First-principles data

HISS run on regular O atom (as a self-trapping site) near the interface of amorphous HfO2 on amorphous In3GaZn2O8, at a depth of 6.2 Å in amorphous HfO2 from interface 2, 2-fold coordinated by Hf (remark: one site in one model; shallow levels aren't counted) finished: stable charge with the Fermi level at the VBM of amorphous In3GaZn2O8 = 2 e, stable charge with the Fermi level at the CBM of amorphous In3GaZn2O8 = 0.00 e